DFT results

DFT-r2SCAN gives an O atom (bonded to 2 Ga and 1 Zn; 3.47 Å from the defect) at interstitial H (charge -1; as a hydroxyl; nearest metals Ga at 2.4 Å, Zn at 2.4 Å, In at 2.7 Å, Ga at 3.0 Å and Ga at 3.0 Å) in amorphous phase of In-Ga-Zn-O with 1:3:2 cation stoichiometry (remark: not checked against measurements; a learned potential made the glass; metals trap two of the electrons, and in HSE06 such forms are almost never as stable as charge +1; without the cell's charged background, about 0.2 eV higher per unit of positive charge; with the core hole its sign may differ) an O 1s XPS binding energy shift (initial-state approximation) referenced to the mean of all O sites in the defect-free film of -0.02 eV and an O 1s binding energy shift in the initial-state approximation, relative to the same atom without the defect of 0.03 eV.

DFT-r2SCAN predicts that an O atom (bonded to 1 In, 1 Ga and 1 Zn; 2.36 Å from the defect) at interstitial H (charge -1; as H on metal; nearest metals Zn at 1.6 Å, Ga at 1.7 Å, Zn at 3.0 Å, Ga at 3.2 Å and In at 3.3 Å) in a-InGaZnO4 (cooling rate 3 K/ps) (remark: not checked against measurements; a learned potential made the glass; usually not the lowest form at this charge; without the cell's charged background, about 0.2 eV higher per unit of positive charge; with the core hole its sign may differ) has an O 1s XPS binding energy shift (initial-state approximation) referenced to the mean of all O sites in the defect-free film of -0.67 eV and an O 1s binding energy shift in the initial-state approximation, relative to the same atom without the defect of -0.49 eV.

DFT-r2SCAN predicts that an O atom (bonded to 3 In and 1 Ga; 2.58 Å from the defect) at interstitial H (charge -1; as a hydroxyl; nearest metals In at 2.5 Å, In at 2.6 Å, In at 2.7 Å, Ga at 2.8 Å and Ga at 3.1 Å) in amorphous In-Ga-O with In:Ga = 2:1 (remark: not checked against measurements; a learned potential made the glass; metals trap two of the electrons, and in HSE06 such forms are almost never as stable as charge +1; includes a lasting rearrangement of the glass; without the cell's charged background, about 0.2 eV higher per unit of positive charge; with the core hole its sign may differ) has an O 1s XPS binding energy shift (initial-state approximation) referenced to the mean of all O sites in the defect-free film of 0.28 eV and an O 1s binding energy shift in the initial-state approximation, relative to the same atom without the defect of 0.21 eV.

DFT-r2SCAN gives an O atom (bonded to 4 In; 3.23 Å from the defect) at interstitial H (charge -1; as a hydroxyl; nearest metals In at 2.5 Å, In at 2.7 Å, In at 2.8 Å, In at 3.2 Å and In at 3.3 Å) in amorphous phase of In-Ga-Zn-O with 4:1:1 cation stoichiometry (remark: not checked against measurements; a learned potential made the glass; metals trap two of the electrons, and in HSE06 such forms are almost never as stable as charge +1; includes a lasting rearrangement of the glass; without the cell's charged background, about 0.2 eV higher per unit of positive charge; with the core hole its sign may differ) an O 1s XPS binding energy shift (initial-state approximation) referenced to the mean of all O sites in the defect-free film of 0.02 eV and an O 1s binding energy shift in the initial-state approximation, relative to the same atom without the defect of -0.04 eV.

DFT-r2SCAN gives an O atom (neighbours In at 2.10 Å (which has 5 O), In at 2.14 Å (5 O), In at 2.20 Å (5 O), In at 2.55 Å (7 O)) in amorphous In-Zn oxide (In:Zn = 5:1) (defect-free, quenched sample 3) (remark: not checked against measurements; a learned potential made the glass) an O 1s XPS binding energy shift (initial-state approximation) referenced to the mean of all O sites in the defect-free film of 0.16 eV.

DFT-r2SCAN gives an O atom (bonded to 4 In; 3.28 Å from the defect) at an O vacancy (charge +2; the missing O was bonded to 3 In; nearest metals In at 2.3 Å, In at 2.3 Å, In at 2.6 Å, In at 3.0 Å and In at 3.5 Å) in amorphous In2O3 (a-In2O3) (remark: not checked against measurements; a learned potential made the glass; includes a lasting rearrangement of the glass; without the cell's charged background, about 0.2 eV higher per unit of positive charge; with the core hole its sign may differ) an O 1s XPS binding energy shift (initial-state approximation) referenced to the mean of all O sites in the defect-free film of 0.05 eV and an O 1s binding energy shift in the initial-state approximation, relative to the same atom without the defect of 0.29 eV.

DFT-r2SCAN gives an O atom (bonded to 1 In and 3 Zn; 3.92 Å from the defect) at interstitial H (charge +1; as a hydroxyl; nearest metals Zn at 2.3 Å, Zn at 2.5 Å, Zn at 2.5 Å, Zn at 2.5 Å and In at 2.6 Å) in amorphous In-Zn-O with In:Zn = 1:3 (remark: not checked against measurements; a learned potential made the glass; without the cell's charged background, about 0.2 eV higher per unit of positive charge; with the core hole its sign may differ) an O 1s XPS binding energy shift (initial-state approximation) referenced to the mean of all O sites in the defect-free film of 0.41 eV and an O 1s binding energy shift in the initial-state approximation, relative to the same atom without the defect of 0.18 eV.

DFT-r2SCAN predicts that an O atom (bonded to 4 In; 3.44 Å from the defect) at an O vacancy holding one H (charge +1; as H on metal; the missing O was bonded to 3 In; nearest metals In at 2.2 Å, In at 2.5 Å, In at 2.6 Å, In at 2.8 Å and Ga at 3.0 Å) in amorphous In-Ga-O with In:Ga = 3:1 (remark: not checked against measurements; a learned potential made the glass; without the cell's charged background, about 0.2 eV higher per unit of positive charge; with the core hole its sign may differ) has an O 1s XPS binding energy shift (initial-state approximation) referenced to the mean of all O sites in the defect-free film of 0.37 eV and an O 1s binding energy shift in the initial-state approximation, relative to the same atom without the defect of 0.10 eV.

DFT-r2SCAN predicts that an O atom (bonded to 3 In and 1 Zn; 2.86 Å from the defect) at an O vacancy (charge +2; the missing O was bonded to 2 In and 2 Zn; nearest metals Zn at 1.8 Å, In at 2.3 Å, In at 2.3 Å, Zn at 2.8 Å and Ga at 3.3 Å) in amorphous phase of In-Ga-Zn-O with 1:1:2 cation stoichiometry (remark: not checked against measurements; a learned potential made the glass; without the cell's charged background, about 0.2 eV higher per unit of positive charge; with the core hole its sign may differ) has an O 1s XPS binding energy shift (initial-state approximation) referenced to the mean of all O sites in the defect-free film of 0.03 eV and an O 1s binding energy shift in the initial-state approximation, relative to the same atom without the defect of -0.23 eV.

DFT-r2SCAN predicts that an O atom (bonded to 2 Ga and 1 Zn; 3.12 Å from the defect) at interstitial H (charge +1; as a hydroxyl; nearest metals Ga at 2.5 Å, Zn at 2.6 Å, Ga at 3.2 Å, Zn at 3.3 Å and Ga at 3.3 Å) in amorphous Ga-Zn oxide (Ga:Zn = 2:1) (remark: not checked against measurements; a learned potential made the glass; includes a lasting rearrangement of the glass; without the cell's charged background, about 0.2 eV higher per unit of positive charge; with the core hole its sign may differ) has an O 1s XPS binding energy shift (initial-state approximation) referenced to the mean of all O sites in the defect-free film of 0.13 eV and an O 1s binding energy shift in the initial-state approximation, relative to the same atom without the defect of 0.07 eV.

DFT-r2SCAN gives an O atom (bonded to 1 Ga and 3 Zn; 3.81 Å from the defect) at interstitial H (charge +1; as a hydroxyl; nearest metals Ga at 2.5 Å, Zn at 2.5 Å, Zn at 2.8 Å, Ga at 3.0 Å and Zn at 3.3 Å) in amorphous Ga-Zn-O with Ga:Zn = 1:2 (remark: not checked against measurements; a learned potential made the glass; includes a lasting rearrangement of the glass; without the cell's charged background, about 0.2 eV higher per unit of positive charge; with the core hole its sign may differ) an O 1s XPS binding energy shift (initial-state approximation) referenced to the mean of all O sites in the defect-free film of 0.13 eV and an O 1s binding energy shift in the initial-state approximation, relative to the same atom without the defect of -0.05 eV.

DFT-r2SCAN predicts that an O atom (neighbours Ga at 1.83 Å (which has 4 O), Zn at 1.96 Å (4 O), Zn at 2.10 Å (5 O), Zn at 2.19 Å (3 O); 2.8 Å from the defect) at interstitial H (charge -1; as H on metal; nearest metals Zn at 1.6 Å, Zn at 1.6 Å, Ga at 2.7 Å, Ga at 3.0 Å and Ga at 3.4 Å) in amorphous Ga-Zn-O with Ga:Zn = 1:1 (remark: not checked against measurements; a learned potential made the glass; usually not the lowest form at this charge; includes a lasting rearrangement of the glass; without the cell's charged background, about 0.2 eV higher per unit of positive charge; with the core hole its sign may differ) has an O 1s XPS binding energy shift (initial-state approximation) referenced to the mean of all O sites in the defect-free film of 0.39 eV and an O 1s binding energy shift in the initial-state approximation, relative to the same atom without the defect of 0.45 eV.

DFT-r2SCAN gives an O atom (bonded to 2 In and 2 Zn; 3.32 Å from the defect) at an O vacancy (charge 0; the missing O was bonded to 3 In; nearest metals In at 1.9 Å, In at 1.9 Å, In at 2.3 Å, Zn at 3.5 Å and Zn at 3.5 Å) in amorphous phase of In-Ga-Zn-O with 3:1:2 cation stoichiometry (remark: not checked against measurements; a learned potential made the glass; with the core hole its sign may differ) an O 1s XPS binding energy shift (initial-state approximation) referenced to the mean of all O sites in the defect-free film of -0.07 eV and an O 1s binding energy shift in the initial-state approximation, relative to the same atom without the defect of 0.00 eV.

DFT-r2SCAN predicts that an O atom (bonded to 3 In and 1 Zn; 2.86 Å from the defect) at an O vacancy holding two H (charge 0; as two H on metals; the missing O was bonded to 3 In; nearest metals In at 1.9 Å, In at 2.3 Å, In at 2.4 Å, Zn at 3.2 Å and Zn at 3.3 Å) in amorphous In-Zn oxide (In:Zn = 1:1) (remark: not checked against measurements; a learned potential made the glass; includes a lasting rearrangement of the glass; with the core hole its sign may differ) has an O 1s XPS binding energy shift (initial-state approximation) referenced to the mean of all O sites in the defect-free film of 0.05 eV and an O 1s binding energy shift in the initial-state approximation, relative to the same atom without the defect of -0.41 eV.

DFT-r2SCAN gives an O atom (bonded to 3 Ga; 2.62 Å from the defect) at an O vacancy holding one H (charge -1; as H on metal; the missing O was bonded to 1 In, 1 Ga and 1 Zn; nearest metals Ga at 1.6 Å, Zn at 1.7 Å, In at 2.5 Å, Zn at 3.2 Å and Ga at 3.2 Å) in amorphous phase of In-Ga-Zn-O with 1:2:1 cation stoichiometry (remark: not checked against measurements; a learned potential made the glass; metals trap two of the electrons, and in HSE06 such forms are almost never as stable as charge +1; without the cell's charged background, about 0.2 eV higher per unit of positive charge; with the core hole its sign may differ) an O 1s XPS binding energy shift (initial-state approximation) referenced to the mean of all O sites in the defect-free film of 0.21 eV and an O 1s binding energy shift in the initial-state approximation, relative to the same atom without the defect of -0.48 eV.

DFT-r2SCAN gives an O atom (bonded to 2 Ga and 1 Zn; 3.89 Å from the defect) at an O vacancy (charge +2; the missing O was bonded to 2 Ga and 1 Zn; nearest metals Zn at 2.0 Å, Ga at 2.4 Å, Ga at 3.0 Å, Zn at 3.5 Å and In at 3.6 Å) in amorphous phase of In-Ga-Zn-O with 1:4:1 cation stoichiometry (remark: not checked against measurements; a learned potential made the glass; without the cell's charged background, about 0.2 eV higher per unit of positive charge; with the core hole its sign may differ) an O 1s XPS binding energy shift (initial-state approximation) referenced to the mean of all O sites in the defect-free film of -0.14 eV and an O 1s binding energy shift in the initial-state approximation, relative to the same atom without the defect of 0.01 eV.

DFT-r2SCAN gives an O atom (bonded to 1 In and 2 Ga; 3.31 Å from the defect) at an O vacancy holding one H (charge +1; as H on metal; the missing O was bonded to 1 In and 2 Ga; nearest metals Ga at 1.7 Å, In at 2.2 Å, Ga at 2.8 Å, Ga at 3.0 Å and Ga at 3.3 Å) in amorphous In-Ga-O with In:Ga = 1:5 (remark: not checked against measurements; a learned potential made the glass; includes a lasting rearrangement of the glass; without the cell's charged background, about 0.2 eV higher per unit of positive charge; with the core hole its sign may differ) an O 1s XPS binding energy shift (initial-state approximation) referenced to the mean of all O sites in the defect-free film of 0.47 eV and an O 1s binding energy shift in the initial-state approximation, relative to the same atom without the defect of 0.16 eV.

DFT-r2SCAN gives an O atom (bonded to 1 In, 1 Ga and 1 Zn; 2.63 Å from the defect) at an O vacancy holding one H (charge -1; as H on metal; the missing O was bonded to 1 Ga and 3 Zn; nearest metals Zn at 1.5 Å, Ga at 1.7 Å, Zn at 2.0 Å, Zn at 2.3 Å and Ga at 3.5 Å) in amorphous In-Ga-Zn oxide (In:Ga:Zn = 1:3:6) (remark: not checked against measurements; a learned potential made the glass; metals trap two of the electrons, and in HSE06 such forms are almost never as stable as charge +1; without the cell's charged background, about 0.2 eV higher per unit of positive charge; with the core hole its sign may differ) an O 1s XPS binding energy shift (initial-state approximation) referenced to the mean of all O sites in the defect-free film of -0.35 eV and an O 1s binding energy shift in the initial-state approximation, relative to the same atom without the defect of -0.11 eV.

DFT-r2SCAN gives an O atom (bonded to 2 In and 2 Zn; 3.45 Å from the defect) at an O vacancy (charge +2; the missing O was bonded to 2 In and 2 Zn; nearest metals In at 2.2 Å, Zn at 2.5 Å, Zn at 2.5 Å, Zn at 2.9 Å and Zn at 3.2 Å) in amorphous phase of In-Ga-Zn-O with 5:1:6 cation stoichiometry (remark: not checked against measurements; a learned potential made the glass; includes a lasting rearrangement of the glass; without the cell's charged background, about 0.2 eV higher per unit of positive charge; with the core hole its sign may differ) an O 1s XPS binding energy shift (initial-state approximation) referenced to the mean of all O sites in the defect-free film of -0.07 eV and an O 1s binding energy shift in the initial-state approximation, relative to the same atom without the defect of -0.03 eV.

DFT-r2SCAN predicts that an O atom (bonded to 1 In and 3 Zn; 3.22 Å from the defect) at an O vacancy holding two H (charge +2; as one H on metal and a hydroxyl; the missing O was bonded to 1 In and 3 Zn; nearest metals Zn at 1.7 Å, In at 1.9 Å, Zn at 2.2 Å, Zn at 2.7 Å and In at 3.3 Å) in amorphous In-Zn-O with In:Zn = 1:2 (remark: not checked against measurements; a learned potential made the glass; without the cell's charged background, about 0.2 eV higher per unit of positive charge; with the core hole its sign may differ) has an O 1s XPS binding energy shift (initial-state approximation) referenced to the mean of all O sites in the defect-free film of -0.09 eV and an O 1s binding energy shift in the initial-state approximation, relative to the same atom without the defect of 0.18 eV.

DFT-r2SCAN gives an O atom (bonded to 3 In and 1 Zn; 2.77 Å from the defect) at an O vacancy (charge +2; the missing O was bonded to 2 In and 1 Zn; nearest metals In at 2.2 Å, In at 2.3 Å, Zn at 2.5 Å, Zn at 2.9 Å and Ga at 3.5 Å) in amorphous In-Ga-Zn oxide (In:Ga:Zn = 2:1:2) (remark: not checked against measurements; a learned potential made the glass; without the cell's charged background, about 0.2 eV higher per unit of positive charge; with the core hole its sign may differ) an O 1s XPS binding energy shift (initial-state approximation) referenced to the mean of all O sites in the defect-free film of 0.72 eV and an O 1s binding energy shift in the initial-state approximation, relative to the same atom without the defect of 0.57 eV.

DFT-r2SCAN gives an O atom (bonded to 2 In and 1 Ga; 2.18 Å from the defect) at interstitial H (charge -1; as a hydroxyl; nearest metals Ga at 2.5 Å, In at 2.6 Å, Zn at 2.6 Å, Zn at 3.0 Å and In at 3.1 Å) in amorphous In-Ga-Zn oxide (In:Ga:Zn = 3:2:1) (remark: not checked against measurements; a learned potential made the glass; it may ionize in a larger cell; metals trap two of the electrons, and in HSE06 such forms are almost never as stable as charge +1; includes a lasting rearrangement of the glass; without the cell's charged background, about 0.2 eV higher per unit of positive charge; with the core hole its sign may differ) an O 1s XPS binding energy shift (initial-state approximation) referenced to the mean of all O sites in the defect-free film of 0.09 eV and an O 1s binding energy shift in the initial-state approximation, relative to the same atom without the defect of -0.26 eV.

DFT-r2SCAN predicts that an O atom (bonded to 4 Zn; 3.09 Å from the defect) at interstitial H (charge -1; as H on metal; nearest metals Zn at 1.6 Å, Ga at 2.6 Å, Zn at 2.7 Å, Zn at 3.0 Å and Ga at 3.0 Å) in amorphous Ga-Zn-O with Ga:Zn = 1:5 (remark: not checked against measurements; a learned potential made the glass; usually not the lowest form at this charge; includes a lasting rearrangement of the glass; without the cell's charged background, about 0.2 eV higher per unit of positive charge; with the core hole its sign may differ) has an O 1s XPS binding energy shift (initial-state approximation) referenced to the mean of all O sites in the defect-free film of -0.04 eV and an O 1s binding energy shift in the initial-state approximation, relative to the same atom without the defect of -0.22 eV.

DFT-r2SCAN predicts that an O atom (neighbours Ga at 1.84 Å (which has 4 O), Ga at 1.85 Å (4 O), Ga at 2.11 Å (6 O); 3.77 Å from the defect) at an O vacancy (charge +2; the missing O was bonded to 3 Ga; nearest metals Ga at 1.6 Å, Ga at 2.5 Å, Ga at 2.7 Å, Ga at 3.2 Å and Ga at 3.3 Å) in amorphous Ga2O3 (a-Ga2O3) (remark: not checked against measurements; a learned potential made the glass; without the cell's charged background, about 0.2 eV higher per unit of positive charge; with the core hole its sign may differ) has an O 1s XPS binding energy shift (initial-state approximation) referenced to the mean of all O sites in the defect-free film of 0.17 eV and an O 1s binding energy shift in the initial-state approximation, relative to the same atom without the defect of 0.92 eV.

DFT-r2SCAN gives an O atom (bonded to 1 In and 3 Zn; 2.97 Å from the defect) at interstitial H (charge -1; as a hydroxyl; nearest metals Zn at 2.5 Å, Zn at 2.7 Å, Zn at 2.8 Å, Zn at 2.8 Å and Ga at 3.0 Å) in amorphous In-Ga-Zn oxide (In:Ga:Zn = 1:1:4) (remark: not checked against measurements; a learned potential made the glass; metals trap two of the electrons, and in HSE06 such forms are almost never as stable as charge +1; without the cell's charged background, about 0.2 eV higher per unit of positive charge; with the core hole its sign may differ) an O 1s XPS binding energy shift (initial-state approximation) referenced to the mean of all O sites in the defect-free film of 0.17 eV and an O 1s binding energy shift in the initial-state approximation, relative to the same atom without the defect of -0.12 eV.

DFT-r2SCAN gives an O atom (bonded to 4 Zn; 3.27 Å from the defect) at an O vacancy (charge 0; the missing O was bonded to 4 Zn; nearest metals Zn at 1.7 Å, Zn at 1.8 Å, Zn at 1.9 Å, Zn at 2.1 Å and Zn at 3.2 Å) in amorphous In-Zn-O with In:Zn = 1:5 (remark: not checked against measurements; a learned potential made the glass; it may ionize in a larger cell; with the core hole its sign may differ) an O 1s XPS binding energy shift (initial-state approximation) referenced to the mean of all O sites in the defect-free film of 0.06 eV and an O 1s binding energy shift in the initial-state approximation, relative to the same atom without the defect of 0.09 eV.

DFT-r2SCAN gives an O atom (bonded to 2 In and 2 Zn; 3.97 Å from the defect) at an O vacancy with one H 3.8 Å away (charge -1; as H on metal; the missing O was bonded to 3 In and 1 Zn; the metals nearest to the vacant site are Zn at 1.8 Å, In at 1.8 Å, In at 2.2 Å, Zn at 2.9 Å and In at 3.2 Å) in amorphous In-Zn-O with In:Zn = 2:1 (remark: not checked against measurements; a learned potential made the glass; it may ionize in a larger cell; metals trap two of the electrons, and in HSE06 such forms are almost never as stable as charge +1; without the cell's charged background, about 0.2 eV higher per unit of positive charge; with the core hole its sign may differ) an O 1s XPS binding energy shift (initial-state approximation) referenced to the mean of all O sites in the defect-free film of -0.08 eV and an O 1s binding energy shift in the initial-state approximation, relative to the same atom without the defect of -0.14 eV.